First-principles data

formula	space group	system	lab value	functional	remark	heat of formation [eV atom⁻¹]
ordered Sn₀.₈Ge₀.₂Se₂	C2/m	-	-	SevenNet-l3i5 (machine-learned potential)	doubtful: it includes the strain energy of another functional's geometry	-0.28
Rh₃Sn intermetallic	P6₃/mmc	-	-	LDA	doubtful: it includes the strain energy of another functional's geometry	-0.25
MnAl intermetallic	I4₁/amd	-	MnAl (phase not stated): formation enthalpy -43.4 kJ/mol	GGA-PBEsol	-	-0.17
barium nickel silicide (BaNi₂Si)	P6₃/mmc	-	-	OFR2	doubtful: it includes the strain energy of another functional's geometry	-0.45
samarium gold silicide (SmAu₂Si₂)	I4/mmm	-	-	GGA-PBEsol	-	-0.65
lanthanum yttrium phosphide (LaY₄P₅)	Immm	-	-	r²SCAN-L	doubtful: it includes the strain energy of another functional's geometry	-1.78
LuPb2	I4/mmm	-	-	PET-OMAD-S (machine-learned potential)	-	-0.24
Na4UO5	I4/m	-	formation enthalpy -2457 kJ/mol, or -2.5465 eV/atom (298.15 K)	r²SCAN	-	-2.53
Mg₄CuZn intermetallic	I422	-	-	PET-MAD-S 1.6 (machine-learned potential)	-	-0.11
Mg3SnSTe3	Cm	-	-	HSE	-	-0.84
GeBiTe₃	P2₁/m	two-dimensional crystal, 1 layer	-	r²SCAN+rVV10	-	-0.03
Mg2Pd3Sn	P-3m1	-	-	GGA-PBEsol	-	-0.71